When CaMg₃O₄ [Pmmm] is calculated with DFT-PBEsol, the V/N is 10.5 Å3/atom.
We ran DFT-PBEsol on AlGa3Se6 [P1] and found that its compression modulus is 32 GPa.
When BaGaSn₂Zn [I4̄m2] is calculated with DFT-r2SCAN, the V/N is 26.9 Å3/atom.
When AlPO4 [Cmmm] is calculated with DFT-HSE06, the calculated band-gap energy is 5.47 eV. Measurements on AlPO4 (phase not stated) find an optical gap of 8.1 eV.
We ran MACE-MPA-0 (machine-learned potential) on AlMn₂Sc₂ [Immm] (remark: without LO-TO splitting) and found that its top zone-centre optical mode is 275 cm⁻¹.
We ran DFT-PBEsol on TaTi3Si2Ge2 [Pm] and found that its DOS near E_F (about ±0.2 eV) is 0.543 states/eV per atom, its Hill shear modulus is 81.13 GPa, its Hill Young's modulus E_H is 207.8 GPa, its polycrystalline Poisson's ratio ν (Hill average) is 0.281, its longitudinal wave velocity of the polycrystalline aggregate is 6.084 km s⁻¹ and its transverse elastic wave velocity in the polycrystal is 3.358 km s⁻¹.
We ran MACE-MPA-0 (machine-learned potential) on tetragonal molybdenum monoboride (+2.25% shear strain between [110] and [001]) and found that its strain energy per atom is 3.951 meV per atom and its shearing stress is 5.415 GPa.
When ordered Ba₀.₅Sr₀.₅Al₂ [Imm2] is calculated with DFT-PBEsol, the longitudinal wave velocity of the polycrystalline aggregate is 4.997 km s⁻¹, the transverse elastic wave velocity in the polycrystal is 3.108 km s⁻¹ and the θ_D from the mean sound velocity is 347.4 K.